First-principles data

* Ge₄LiN₆Na [Cm]: PBEsol mixing energy relative to LiGe₂N₃ and NaGe₂N₃ in the Cmc21 structure 10.18 meV per atom